With BLYP, we obtain for La2Ni3ZnSb4 (P-4m2) (remark: doubtful: the average over energy may be far from the value at the Fermi level itself, and can even change the other way) a density of states within about 0.2 eV of the Fermi energy of 0.409 states/eV per atom.